formula, space group, case, theory, remark, result
Sn2Ni4Ca, I4/mcm, "Sn-site Ga (GaSn), substitution level 1/8", r²SCAN+SOC, -, D(E) averaged from about 0.4 eV below to about 0.4 eV above E_F 0.663 states/eV per atom
enargite-type Cu3SbS4, -, "Cu-site In (InCu) (site 2 of 2), substitution level 1/12", SOGGA, "doubtful: the average over energy may be far from the value at the Fermi level itself, and can even change the other way", D(E) averaged from about 0.4 eV below to about 0.4 eV above E_F 0.332 states/eV per atom
Ru6NbTi, P4/mmm, "neutral antisite Ti on the Ru sublattice (TiRu) (next to 8 Ru and 4 Ti), calculated in a cell of 32 atoms", MS1, -, D(E) averaged from about 0.4 eV below to about 0.4 eV above E_F 1.087 states/eV per atom
BeRbCl3, C2/m, "neutral native Cl interstitial (Cl_i), calculated in a cell of 30 atoms", HSE06, -, displacement d_max of the most displaced host atom 2.503 Å
FeMnB2, Amm2, -, PBEsol, -, lowest zone-center optical phonon frequency (negative if imaginary) 253.7 cm-1
ordered Ga0.25Al0.75P0.5As0.5, R3m, "neutral antisite P on the Al sublattice (PAl) (next to 3 As and 1 P), vs. pure elements, 32 atoms/cell", PET-MAD-S 1.6 (machine-learned potential), -, formation enthalpy 2.68 eV
Ni4CoFe, Pmm2, "(1 1 0) facet, 8.0 Å thick film", r²SCAN+rVV10, -, total magnetic moment per atom 1.29 μB/atom
InTl2YBr6, R3, "Tl-site Pb (PbTl) (site 2 of 2), substitution level 1/6", r2SCAN, -, net magnetic moment of the simulation cell (spin only) 1 Bohr magnetons; highest spin magnetic moment among all atomic sites 0.333 Bohr magnetons
Au4Rh, I4/m, "(1 0 0) facet, 9.5 Å thick film", HSE06, -, electron work function 5.25 eV
NiRu4Si5, C2/m, "(1 0 0) facet, 11.7 Å thick film", PET-OMat-S (machine-learned potential), -, γ_surf 1.37 J/m^2
Cr3Si-type Nb3Si, -, "Nb-site Ta (TaNb), substitution level 1/24", r2SCAN, -, a 5.098 Å; mean distance between the dopant and its 14 nearest neighbours 2.957 Å; volumetric strain based on volume per atom -0.008 %
RbHI2, I4/mcm, -, r²SCAN-L, -, ΔE_f -0.97 eV/atom
chalcopyrite silver indium selenide, -, "In-site vanadium, substitution level 1/8", r²SCAN+D3(BJ), doubtful: it includes the strain energy of another functional's geometry, substitutional energy 0.06 eV
In5AlP2As4, P3m1, "Ti substituting for In (site 2 of 5), 20% Ti", HSE12s, -, computed energy separation between the highest filled and lowest empty states 0.000 eV; net magnetic moment of the simulation cell (spin only) 1 Bohr magnetons; highest spin magnetic moment among all atomic sites 0.994 Bohr magnetons
AlGa3BAs5, Cm, "(0 1 0) facet, 7.7 Å thick film", WC, -, computed lowest direct band-gap energy E_dir 0.885 eV
CuPt7Ca2P3, I-4m2, "neutral Pt vacancy (VPt) (site 3 of 4), calculated in a cell of 26 atoms", HSE06, -, D(E) averaged from about 0.4 eV below to about 0.4 eV above E_F 0.300 states/eV per atom
orthorhombic ruthenium diboride, -, "Ru-site Ga (GaRu), substitution level 1/8", r²SCAN+SOC, -, D(E) averaged from about 0.4 eV below to about 0.4 eV above E_F 0.257 states/eV per atom
Ti4Pd3Ni, Cm, -, r2SCAN, -, D(E) averaged from about 0.4 eV below to about 0.4 eV above E_F 1.001 states/eV per atom
PdSrTe, I41md, "(1 1 0) facet, 4.7 Å thick film", PBEsol, -, computed electronic band gap 0.51 eV
Ag4Pt3Rh4Pd, Cm, -, PBEsol, -, compression modulus 210 GPa
Ga3FeNb2, P63/mmc, "(10-10) facet, 4.4 Å thick film", HSE06, -, computed electronic band gap 0.00 eV
WHf2Si2, P4/mbm, "(1 0 0) facet, 13.2 Å thick film", r²SCAN+rVV10+SOC, -, D(E) averaged from about 0.2 eV below to about 0.2 eV above E_F 0.586 states/eV per atom
AlWN2, P3m1, "(11-20) facet, 7.5 Å thick film", optB88-vdW, -, D(E) averaged from about 0.2 eV below to about 0.2 eV above E_F 0.199 states/eV per atom
InMgSrBa, F-43m, "(1 1 0) facet, 11.7 Å thick film", PBEsol, -, electron work function 2.42 eV
Cu3PdLa2Ge4, P-4m2, "neutral antisite Cu on the La sublattice (CuLa), calculated in a cell of 30 atoms", SOGGA, -, D(E) averaged from about 0.4 eV below to about 0.4 eV above E_F 0.453 states/eV per atom
AlB4N5, I-4, -, DSH, -, computed widest band gap in the vicinity of the Fermi level 6.009 eV; computed energy separation between the highest filled and lowest empty states 6.009 eV
Ni4Pt4CoFe, P4mm, -, EAM (force field), doubtful: it relaxed to a cell whose proportions differ from the given one's by over 8%, lowest zone-center optical phonon frequency (negative if imaginary) 49.55 cm-1
ordered Zr0.5Ti0.5B2, P6/mmm, -, LDA, -, D(E) averaged from about 0.4 eV below to about 0.4 eV above E_F 0.130 states/eV per atom
C15 Co2Y, -, "Y-site Sr (SrY), 12.5% Sr-doped", PBEsol+DMFT, -, largest long-lived d-shell local moment in the paramagnetic state 0.382 Bohr magnetons; maximum equal-time d-shell moment 1.501 Bohr magnetons
Sn2NbS4Se2, C2/m, -, MACE-MPA-0 (machine-learned potential), doubtful: it includes the strain energy of another functional's geometry, ΔE_f -0.51 eV/atom
Zn7BeTe8, Amm2, "Zn-site Hg (HgZn) (site 1 of 4), substitution level 1/14", PBEsol, -, substitutional energy 0.64 eV
ScGeSe, P4/nmm, "neutral Ge vacancy (VGe), vs. pure elements, 24 atoms/cell", PET-MAD-S 1.6 (machine-learned potential), -, formation enthalpy 0.87 eV